DFT results

Task: estimate the DFT (r2SCAN) result for Sc3AsP2 in P-3m1.
Answer: electrons per atom (filled shells, Sc 3d) 1.8, electrons per atom (filled shells, As 4s) 1.6, band centre from the Fermi level (filled shells, As 4s) -10.59 eV, electrons per atom (filled shells, As 4p) 4.1, band centre from the Fermi level (filled shells, As 4p) -2.47 eV and electrons per atom (filled shells, P 3p) 4.1

Q: What does DFT (r2SCAN) give for K2CdHfS4 in P2/m?
A: The energy above hull is 21 meV/atom, the cohesive energy is 4.09 eV/atom, the density is 4.32 g/cm³ and the formation energy with spin-orbit coupling is -1.471 eV/atom.

Q: What does r²SCAN+rVV10 give for Tl2BaThBr8 in Pmmm?
A: The computed least direct gap with spin-orbit coupling is 2.90 eV.

Task: estimate the r²SCAN+U+rVV10 result for Rb3Mo2Cl9 in P63/mmc.
Answer: bulk over shear modulus 2.45, longitudinal sound speed 2.87 km/s, transverse sound speed 1.48 km/s, mean sound speed 1.65 km/s, Debye temperature 164 K and minimum lattice thermal conductivity 0.36 W/(m K)